First-principles data

* NdNiAl (Pnma), (101) surface: BEEF-vdW, on RPBE's structures adsorption energy of N by BEEF-vdW -1.30 eV